Compound	Space group	System	Functional	Remark	Result	experimental value
SnGe2Se3	P-3m1	+2% biaxial strain in the (0001) plane	GGA-PBEsol	-	V/N 24 Å3/atom	-
ZrV3Si4	Pm	-	GGA-PBE	-	density of states N(E) averaged over approximately E_F ± 0.2 eV 0.798 states/eV per atom	-
cubic Sb	#221	-	LAK	doubtful	density of states N(E) averaged over approximately E_F ± 0.2 eV 0.435 states/eV per atom	-
tetragonal Fe2Co2Pt	#107	-	MACE-MPA-0 (machine-learned potential)	doubtful: it relaxed to a cell whose proportions differ from the given one's by over 8%	arithmetic mean of the Voigt and Reuss shear moduli 60.76 GPa; polycrystalline Young's modulus (Hill) 165.8 GPa; stiffness matrix element C11 251.9 GPa; stiffness matrix element C12 151.5 GPa; stiffness matrix element C13 201.7 GPa; stiffness matrix element C33 230.2 GPa	-
L10 MnPd	P4/mmm	+1.8% shear strain between [100] and [001]	LAK	-	maximum spin magnetic moment on a single atom 4.116 μ_B	unstrained MnPd (CuAuI type, P4/mmm): ordered moment 4.4 μB (for Mn, 298 K, neutron diffraction)
trigonal PbSbAsO6	#163	-2.4% biaxial strain parallel to (0001)	GGA-PBEsol	doubtful	strain energy E_s 15.46 meV per atom	-
BaCrNO5	Cm	-	PBE+U	-	maximum spin magnetic moment on a single atom 2.970 μ_B	-
zinc-blende GaSb	F-43m	-2% biaxial strain in the (001) plane	r2SCAN meta-GGA	-	strain energy E_s 7.464 meV per atom; average of the two in-plane principal stresses (tension taken as positive) -2.015 GPa	-
GdHgAl	P63/mmc	-	GGA-PBE	-	ρ_calc 9.154 g cm⁻³; average nearest-neighbor distance 2.895 Å; unit-cell parameter a 4.691 Å; unit cell dimension c 7.327 Å; avg. NN distance at the Al site (3 neighbors) 2.708 Å	-
Nb2C	P-3m1	+2.4% biaxial strain in the (0001) plane	GGA-PBEsol	-	density of states N(E) averaged over approximately E_F ± 0.2 eV 0.540 states/eV per atom; strain energy E_s 22.86 meV per atom; average of the two in-plane principal stresses (tension taken as positive) 10.79 GPa	-
ScMoGa2	Pmm2	-	GGA-PBEsol	-	density of states N(E) averaged over approximately E_F ± 0.2 eV 0.707 states/eV per atom; avg. Fermi velocity v_F 3.124 10⁵ m/s	-
CdZnSe2	P3m1	-	GGA-PBEsol	-	ρ_calc 5.522 g cm⁻³; average nearest-neighbor distance 2.493 Å; unit-cell parameter a 4.129 Å; unit cell dimension c 6.839 Å; shortest interatomic distance involving Cd 2.598 Å	-